DFT results

Calculations on AlZnNi4Zr2(10-10) (P-3m1) (t_film = 14.1 Å) with r²SCAN yield a density of states within about 0.2 eV of the Fermi energy of 0.611 states/eV per atom.

Calculations on a (100)-oriented film of In2Au3Pd2 (slab thickness of about 9 Å, indexed in the ordered cell, Pd atoms nearest the surface replaced with Sn) with mBEEF (remark: doubtful) yield a density of states within about 0.2 eV of the Fermi energy of 0.389 states/eV per atom.

With HSE, we obtain for a two-dimensional crystal of GeSbTe3 (P2_1/m) (1L) a density of states within about 0.2 eV of the Fermi energy of 0.416 states/eV per atom.

Calculations on the (001) surface of Al2VO5 (Cmcm) (14.3 Å film) with GGA-PBEsol yield a density of states within about 0.2 eV of the Fermi energy of 0.221 states/eV per atom, a spin polarisation near the Fermi level of 100 % and a largest local magnetic moment (spin contribution) of 0.988 μB.

With HSE, we obtain for a (010)-oriented film of Ni2VGe (slab thickness of about 8 Å, indexed in the ordered cell, Ni atoms nearest the surface replaced with Pd) a density of states within about 0.2 eV of the Fermi energy of 0.398 states/eV per atom.

With HISS, we obtain for CuAg8 (R-3) a density of states within about 0.2 eV of the Fermi energy of 0.233 states/eV per atom.

With r2SCAN+SOC, we obtain for Cu2Hf (P6/mmm) a density of states within about 0.2 eV of the Fermi energy of 0.459 states/eV per atom and a ⟨vF⟩ of 4.789 10⁵ m/s.

Calculations on Rh5Mg4Ge(110) (P4/mmm) (t_film = 4.3 Å) with HSE yield a density of states within about 0.2 eV of the Fermi energy of 0.645 states/eV per atom.

With DFT-LDA, we obtain for a (10-10)-oriented film of CoTiGe (approximately 10 Å thick, indexed in the unit cell of the ordered structure) a density of states within about 0.2 eV of the Fermi energy of 1.106 states/eV per atom.

Calculations on IrTi4Zr(010) (C2/m) (t_film = 6.7 Å) with HSE yield a density of states within about 0.2 eV of the Fermi energy of 0.897 states/eV per atom.

With GGA-PBEsol, we obtain for Cu2MoTi5(100) (I4/mmm) (t_film = 8.9 Å) a density of states within about 0.2 eV of the Fermi energy of 1.410 states/eV per atom.

Calculations on Ca4Sr3(001) (I4/mmm) (t_film = 15.1 Å) with r2SCAN+rVV10 yield a density of states within about 0.2 eV of the Fermi energy of 1.555 states/eV per atom.

Calculations on RuZr2Ge2 (P4/mbm) with v2-sregTM yield a density of states within about 0.2 eV of the Fermi energy of 0.342 states/eV per atom.

With r2SCAN+SOC, we obtain for Pd4PtRh(001) (C2/m) (t_film = 4.2 Å) a density of states within about 0.2 eV of the Fermi energy of 1.961 states/eV per atom.

With BEEF-vdW, we obtain for FeLaSi2(100) (Cmcm) (t_film = 10.3 Å) a density of states within about 0.2 eV of the Fermi energy of 0.734 states/eV per atom, a spin polarisation near the Fermi level of -25.44 % and a largest local magnetic moment (spin contribution) of 1.965 μB.

With r²SCAN, we obtain for RuNb3Ta2(010) (Cmmm) (t_film = 13.6 Å) a density of states within about 0.2 eV of the Fermi energy of 0.816 states/eV per atom.